r²SCAN gives Rh substituting for Fe in epsilon-FeSi in P213 (1 in 32) (remark: doubtful: the cells may be in different spin or electronic states, so their differences needn't come from the stated change) a ΔE_sub of -1.53 eV.
LDA (VWN) gives Ta3V2Re6Si in Cmmm a density of states within about 0.4 eV of the Fermi energy of 0.460 states/eV per atom.
r2SCAN+rVV10 gives a neutral Pt-on-B antisite in Ni2PtB in Cmcm (cell size N_atoms = 24) a density of states within about 0.4 eV of the Fermi energy of 0.847 states/eV per atom.
LDA gives Mg8SiSn3 in Pm-3m a bulk modulus B of 49 GPa.